Calculated properties

| Crystal | Symmetry | System | Functional | Result |
|---|---|---|---|---|
| In3Rh2 | P-3m1 | uniaxial strain ε = -0.8% along [0001] | PBEsol | lowest optical phonon at the zone centre (negative if imaginary) 104.3 cm⁻¹ |
| AuCo4Lu | F-43m | - | HSE06 | lowest optical phonon at the zone centre (negative if imaginary) -152.9 cm⁻¹ |
| MgTl2Se4 | R-3m | - | LDA | lowest optical phonon at the zone centre (negative if imaginary) 21.62 cm⁻¹ |
| CaLiSn | I4/mmm | - | WC | lowest optical phonon at the zone centre (negative if imaginary) 61.00 cm⁻¹ |
| LaRuC2 | Amm2 | - | PBEsol | lowest optical phonon at the zone centre (negative if imaginary) 116.8 cm⁻¹; electron-phonon coupling constant λ 0.863; electrons' mean free path at 300 K 3.247 nm |
| CaGeO6Y2 | R-3 | - | HSE06 | lowest optical phonon at the zone centre (negative if imaginary) 161.4 cm⁻¹ |
| ordered Sn0.5Si0.5O2 | Cmmm | at 15 GPa | PBEsol | lowest optical phonon at the zone centre (negative if imaginary) 84.61 cm⁻¹; mean lattice thermal conductivity at 300 K 38.92 W/(m K); mean lattice thermal conductivity at 300 K with a single isotope of each element 40.65 W/(m K) |
| MoSi | P4/nmm | - | r²SCAN | lowest optical phonon at the zone centre (negative if imaginary) 225.3 cm⁻¹; resistivity from phonons at 300 K (in the basal plane) 14.58 μΩ cm; resistivity from phonons at 300 K (along c) 21.16 μΩ cm; electron-phonon coupling constant λ 0.232; electrons' mean free path at 300 K 11.76 nm |